Computed values

r²SCAN+U predicts that orthorhombic PbCu₂WO₆ (space group No. 61) has a largest atomic moment of 0.66 μB, a magnetisation of 0.00 T and a lead of parallel spins over the best other order of -4 meV per magnetic atom. DFT-r2SCAN predicts that orthorhombic CuFeTeSe (space group No. 25) has a largest atomic moment of 3.38 μB, a magnetisation of 0.00 T and a lead of parallel spins over the best other order of -333 meV per magnetic atom. r²SCAN+U gives monoclinic Ni(ClO₃)₂ (space group No. 4) (remark: the magnetic order is undecided) a largest atomic moment of 1.73 μB, a magnetisation of 0.19 T and a lead of parallel spins over the best other order of 0.0 meV per magnetic atom. r²SCAN+U predicts that monoclinic FeGaRh₂O₆ (space group No. 7) has a largest atomic moment of 3.88 μB, a magnetisation of 0.00 T and a lead of parallel spins over the best other order of -88 meV per magnetic atom. DFT-r2SCAN gives orthorhombic Mg₂MnCu₃Sb₂As (space group No. 44) a largest atomic moment of 4.18 μB, a magnetisation of 0.00 T, a size of the spin polarisation at Fermi level of 0.00 % and a lead of parallel spins over the best other order of -30 meV per magnetic atom. r²SCAN+U gives triclinic Ta₂V₄O₉ (space group No. 2) a largest atomic moment of 2.12 μB, a magnetisation of 0.00 T and a lead of parallel spins over the best other order of -179 meV per magnetic atom. DFT-r2SCAN gives cubic RaInO₃ (space group No. 221) a largest atomic moment of 0.33 μB, a magnetisation of 0.15 T, a size of the spin polarisation at Fermi level of 100 % and a lead of parallel spins over the best other order of 18 meV per magnetic atom. r²SCANh gives TiGeWO6 (space group Cmmm) a largest atomic moment of 0.33 μB, a magnetisation of 0.00 T and a lead of parallel spins over the best other order of -7 meV per magnetic atom. DFT-r2SCAN gives tetragonal Nd₆YGa (space group No. 123) (remark: 4f moments left out) a largest atomic moment of 0.27 μB, a magnetisation of 0.00 T, a size of the spin polarisation at Fermi level of 0.00 % and a lead of parallel spins over the best other order of -10 meV per magnetic atom. r²SCAN+D4 gives monoclinic VTe₂ (space group No. 12) (remark: the magnetic order is undecided) a largest atomic moment of 1.80 μB, a magnetisation of 0.22 T, a size of the spin polarisation at Fermi level of 49 % and a lead of parallel spins over the best other order of 3 meV per magnetic atom. DFT-r2SCAN predicts that CoRuSi3 (space group P-4c2) has a largest atomic moment of 0.85 μB, a magnetisation of 0.14 T, a size of the spin polarisation at Fermi level of 25 % and a lead of parallel spins over the best other order of 5 meV per magnetic atom. DFT-HSE06 gives orthorhombic GdBiFe₂O₆ (space group No. 31) (remark: the magnetic order is undecided) a largest atomic moment of 6.87 μB, a magnetisation of 0.00 T and a lead of parallel spins over the best other order of -127 meV per magnetic atom. DFT-r2SCAN gives orthorhombic Ti₃Ge (space group No. 63) (remark: the magnetic order is undecided) a largest atomic moment of 0.76 μB, a magnetisation of 0.00 T, a size of the spin polarisation at Fermi level of 0.00 % and a lead of parallel spins over the best other order of -1 meV per magnetic atom. DFT-r2SCAN gives monoclinic MnHg₂In₄Pb₂ (space group No. 10) a largest atomic moment of 3.84 μB, a magnetisation of 0.00 T, a size of the spin polarisation at Fermi level of 0.00 % and a lead of parallel spins over the best other order of -13 meV per magnetic atom. r²SCAN+rVV10 predicts that trigonal ZrNbS₄ (space group No. 164) (remark: the magnetic order is undecided) has a largest atomic moment of 0.38 μB, a magnetisation of 0.05 T, a size of the spin polarisation at Fermi level of 13 % and a lead of parallel spins over the best other order of 0.0 meV per magnetic atom. r²SCAN+U gives tetragonal ScWOF₅ (space group No. 87) a largest atomic moment of 1.42 μB, a magnetisation of 0.00 T and a lead of parallel spins over the best other order of -1 meV per magnetic atom.